Simulation summary

Au2SnO4 (P1) by r2SCAN+rVV10 -> volume 13.9 Å^3/atom
TaOI2Cl (C2/m), light: lamp, lifetime: 1, gap: HSE06, bands: semilocal by a photovoltaic cell's simulation (drift-diffusion, with HSE06's gap and AMSET on r2SCAN's bands) -> power conversion efficiency under lamp illumination 4.7 %, V_oc under lamp light 0.96 V, short-circuit photocurrent normalised to incident optical power from the lamp 68 mA/W, fill factor under lamp illumination 72 %
Ti(CO3)2 (Pa-3) by r2SCAN+rVV10 -> volume 11.6 Å^3/atom
AlTaWO7 (Cc) by r2SCAN+rVV10 -> ρ_calc 7.67 g cm⁻³, energy above the convex hull of competing phases 50 meV atom⁻¹, cohesive energy 6.88 eV per atom
Mg3WP4 (Pmn21) by r2SCAN+rVV10 -> formation energy per atom -0.36 eV per atom
Ru2Ag3As5 (Cm) by r2SCAN+rVV10 -> volume 17.3 Å^3/atom
Cs2ErInBr2Cl4 (P4/mnc) by r2SCAN+rVV10 (remark: 4f moments left out) -> magnetic moment per atom 0.00 μB/atom
Y2Pt3Si (P21/m) by r2SCAN meta-GGA -> formation energy per atom -1.25 eV per atom
LiV6O15 (Cm) by r2SCAN meta-GGA -> volume 11.7 Å^3/atom
BAsO3Se (C2/m) by r2SCAN+rVV10 -> magnetic moment per atom 0.00 μB/atom
V4MnNiIrSn (P-3m1) by r2SCAN meta-GGA -> ρ_calc 9.24 g cm⁻³, energy above the convex hull of competing phases 53 meV atom⁻¹, cohesive energy 4.96 eV per atom, density of states at the Fermi energy 0.39 per eV per atom
Cu3(AsO4)2 (P-1) by r2SCAN+U -> elastic shear modulus 42 GPa, modulus of elasticity in tension 106 GPa
Pt4CuSb3 (P63/mmc) by r2SCAN+rVV10 -> volume 19.3 Å^3/atom
AlMoO3(PO4) (R-3m) by r2SCAN+rVV10 -> formation energy per atom -2.38 eV per atom
RuO(NO3)2 (Immm) by r2SCAN+rVV10 -> volume 13.7 Å^3/atom
NiRhTe4 (P21/c) by r2SCAN meta-GGA -> elastic shear modulus 50 GPa, modulus of elasticity in tension 124 GPa